Calculated properties

We ran DFT-HSE06 on Sb replacing Bi (Sb_Bi) in BiBO3 in P2_1/c, no. 14 (1 in 8) and found that its substitutional energy is 0.08 eV.
We ran DFT (LDA) on I replacing Te (I_Te) (next to 3 Pb and 3 Sn) in lead tin telluride (Pb3SnTe4) in R-3m, no. 166 (1 in 16) (remark: doubtful: it includes the strain energy of another functional's geometry) and found that its substitutional energy is -0.27 eV.
When Pt substituting for Cr in K2LiCrF6 in Fm-3m (1 in 4) is calculated with OFR2 (remark: doubtful: it includes the strain energy of another functional's geometry), the substitutional energy is 6.98 eV.
When Bi replacing Sb (Bi_Sb) (site 2 of 4) in Al4CdSb4S in Cm, no. 8 (1 in 12) is calculated with DFT-HSE06, the substitutional energy is 0.54 eV.
When Se replacing Te (Se_Te) (8-fold site) in yttrium cobalt telluride (Y7Co2Te2) in Imm2, no. 44 (1 in 6) is calculated with DFT-HSE06, the substitutional energy is -0.54 eV.
We ran DFT-HSE06 on P replacing N (P_N) in Lu2C3N6 in R32, no. 155 (1 in 24) and found that its substitutional energy is 2.16 eV.
When Ru replacing Sb (Ru_Sb) (3-fold site) in Sb2AsS2 in C2/m, no. 12 (1 in 12) is calculated with r²SCAN+rVV10 (remark: doubtful: it includes the strain energy of another functional's geometry), the substitutional energy is 1.63 eV.
We ran MACE-MPA-0 (machine-learned potential) on In substituting for Sn in La2Pt3Sn in P63/mmc (1 in 6) and found that its substitutional energy is 0.56 eV.
We ran DFT-r2SCAN on Pt replacing Pb (Pt_Pb) (site 2 of 2) in lead oxide (Pb3O4) in Pbam, no. 55 (1 in 12) and found that its substitutional energy is 2.51 eV.
When Cd replacing Mg (Cd_Mg) in intermetallic Mg2AuAg in Fm-3m, no. 225 (1 in 16) is calculated with DFT-PBEsol, the substitutional energy is 0.51 eV.
We ran DFT (LDA) on Cl substituting for Se (next to 1 Mo and 2 V) in MoVSe4 in Pmma (1 in 16) (remark: doubtful: it includes the strain energy of another functional's geometry) and found that its substitutional energy is -1.10 eV.
When Zn substituting for Al (8-fold site) in LaPt4Al3 in R-3m (1 in 21) is calculated with SOGGA, the substitutional energy is 1.05 eV.
We ran MACE-MPA-0 (machine-learned potential) on Ga replacing Si (Ga_Si) (site 5 of 5) in CaSi2O5 in P-1, no. 2 (1 in 8) and found that its substitutional energy is 3.86 eV.
When Fe substituting for Rh (site 1 of 2) in MoRh2 in Pnma (1 in 16) is calculated with DFT-r2SCAN, the substitutional energy is 1.25 eV.
We ran DFT-PBEsol on Zn substituting for Au in La6AuGa in C2/m (1 in 4) and found that its substitutional energy is 0.86 eV.
When As replacing S (As_S) (site 2 of 4) in mercury zinc sulfide (HgZn2S3) in R3, no. 146 (1 in 24) is calculated with DFT-HSE06, the substitutional energy is 2.67 eV.